{"compound": "magnesium niobium vanadium oxide MgNb₂V₂O₈", "space_group": "P2₁2₁2", "method": "r²SCAN+U", "density [g/cm³]": 5.07}
{"compound": "CuSiF6·4H2O", "space_group": "P21/c", "method": "r²SCAN+U+rVV10", "density [g/cm³]": 2.75, "energy above competing phases [meV/atom]": -22, "observed": "density 2.56 g/cm³ (monoclinic, 298 K)"}
{"compound": "YMg₃AsP₂", "space_group": "P6₃mc", "method": "r²SCAN+rVV10", "density [g/cm³]": 3.14, "energy above competing phases [meV/atom]": 47, "cohesive energy [eV/atom]": 3.91}
{"compound": "zinc zirconium oxide Zn₂ZrO₄", "space_group": "Pc", "method": "r²SCAN+rVV10", "density [g/cm³]": 5.92, "energy above competing phases [meV/atom]": 30, "cohesive energy [eV/atom]": 5.51}
{"compound": "intermetallic MgPdCu", "space_group": "P2₁/m", "method": "r²SCAN", "density [g/cm³]": 7.53, "energy above competing phases [meV/atom]": 27, "cohesive energy [eV/atom]": 3.69, "states at Fermi level [per eV per atom]": 0.28}
{"compound": "CsRbNiIrO₆", "space_group": "R-3m", "method": "r²SCAN", "density [g/cm³]": 6.56, "energy above competing phases [meV/atom]": 99, "cohesive energy [eV/atom]": 4.12, "states at Fermi level [per eV per atom]": 0.25}
{"compound": "scandium sulfide ScS₂", "space_group": "Immm", "method": "r²SCAN+rVV10", "density [g/cm³]": 3.16, "energy above competing phases [meV/atom]": 92, "cohesive energy [eV/atom]": 5.21}
{"compound": "intermetallic MgMn₂Pd₃", "space_group": "C2/m", "method": "r²SCAN", "density [g/cm³]": 8.32, "energy above competing phases [meV/atom]": 24, "cohesive energy [eV/atom]": 3.99, "states at Fermi level [per eV per atom]": 0.19}
{"compound": "Ni₂TiSiO₆", "space_group": "P-1", "method": "r²SCAN+U", "density [g/cm³]": 4.80, "energy above competing phases [meV/atom]": 53}
{"compound": "manganese iron titanium nitride Mn₃FeTiN₄", "space_group": "Cmm2", "method": "r²SCAN", "density [g/cm³]": 5.17, "energy above competing phases [meV/atom]": 283, "cohesive energy [eV/atom]": 4.79}
{"compound": "cobalt iron oxide CoFe₃O₆", "space_group": "R3", "method": "r²SCAN", "density [g/cm³]": 5.57, "energy above competing phases [meV/atom]": 41, "cohesive energy [eV/atom]": 5.13}
{"compound": "copper rhodium titanium oxide Cu₂RhTiO₆", "space_group": "P2₁", "method": "r²SCAN", "density [g/cm³]": 6.08, "energy above competing phases [meV/atom]": 59, "states at Fermi level [per eV per atom]": 0.10}